| Crystal | Case | Functional | Remark | log10 uptake-rate ratio, Mo(110) over Si3N4, at 150 °C (lower bound) | log10 uptake-rate ratio, Mo(110) over Si3N4, at 250 °C (lower bound) | log10 uptake-rate ratio, Mo(110) over Si3N4, at 350 °C (lower bound) | Upper estimate of log10 of the uptake rate on Mo(110) relative to Si3N4 at 150 °C | Upper estimate of log10 of the uptake rate on Mo(110) relative to Si3N4 at 250 °C | Upper estimate of log10 of the uptake rate on Mo(110) relative to Si3N4 at 350 °C |
|---|---|---|---|---|---|---|---|---|---|
| pristine Mo(110) compared with an amorphous Si3N4 surface carrying 4.3 NH2 and 4.3 NH groups per nm² | initial uptake of Mo(C6H6)2 after the inhibitor aniline (100 Pa; a full layer wherever it stays), precursor at 10 Pa | transition-state theory on optB88-vdW//r²SCAN+rVV10 (no better than guessing on published processes) | r2SCAN+rVV10 missed its lab check on sticking probabilities; first steps on ideal surfaces, not a film's selectivity; one patch of a glass that a learned potential made; the limits are for a further step that takes 1 s or no time; the slab has a lower form; this approach missed its lab check on selectivity; uptake on Mo(110) is rough; uptake on Si3N4 may be too low | 0.1 | 0.1 | 0.1 | 2.6 | 2.0 | 1.6 |